[HISS] intermetallic LaRh3In4 (Im-3m, cubic) (remark: doubtful: it includes the strain energy of another functional's geometry): E_mix (ref. RhIn and LaIn, both Pm-3m) = 632.2 meV atom⁻¹
[RPA@r2SCAN] intermetallic La3RhIn4 (Im-3m, cubic) (remark: doubtful: the cell and its end members may not have kept one structure): E_mix (ref. RhIn and LaIn, both Pm-3m) = 338.7 meV atom⁻¹